DFT results

formula, symmetry, functional, remark, elastic Debye temperature [K]
SnHgCl6, "R-3, #148", LDA, -, 192.5
Pd2TiTa, "P4mm, #99", PBEsol, -, 332.1
PtNi3Al4, Cmmm, HSE06, -, 363.7
Sr4SbBiO, "I4mm, #107", PBEsol, -, 233.7
BAl3P2As2, Pmm2, PET-OMat-S (machine-learned potential), -, 484.0
NbIn6SbTe4, "C2/m, #12", r2SCAN, -, 153.9
Ti3NbSi2Ge2, "Pmmm, #47", PBEsol, -, 378.0
Ti3Mo5, Amm2, PBEsol, -, 347.1
AlIn2SbAs2, "Cm, #8", PET-OMAD-S (machine-learned potential), -, 240.7
Cu3TlO2, "P-3m1, #164", PBEsol, doubtful: it relaxed to a cell whose proportions differ from the given one's by over 8%, 138.1
GaIn2LuN4, "P3m1, #156", PBEsol, -, 357.4
SrPH, "R3m, #160", PBEsol, -, 334.2
Hg4SSe2Te, Cmmm, r2SCAN, -, 150.4
Cd3Ba3SbAs2H3, "R3, #146", PBEsol, -, 249.2
Zn4S2SeTe, "I-42m, #121", PBEsol, -, 288.3
LaCsTe2, "R-3m, #166", optB88-vdW, -, 165.5